DFT results

We ran r2SCAN meta-GGA on tetragonal RbNaS (P4/nmm) and found that its density is 2.78 g/cm^3 and its formation energy ΔE_cp relative to the most competing phases is -36 meV per atom.